{"formula": "Hf0.5Zr0.5O2, tetragonal, S.G. P42/nmc, 6.25% of cation sites occupied by Si", "case": "on a (111) polar-phase template at -1% epitaxial strain, in its own energetically favored orientation, one Hf15Zr15Si2O64 quasirandom configuration", "xc": "LDA", "remark": "the same calculation in r2SCAN+rVV10 missed its lab check; the tetragonal cell is distorted, and is tetragonal only on average", "direction-averaged clamped-strain static permittivity": 36.6, "static κ normal to the film at fixed strain, fourfold axis about 55° off the film normal": 43.1, "minimum principal static dielectric constant (clamped, constant strain)": 20.1, "intermediate principal low-frequency dielectric constant at constant strain, ionic plus electronic": 35.6, "largest principal low-frequency dielectric constant, clamped (fixed strain)": 54.0}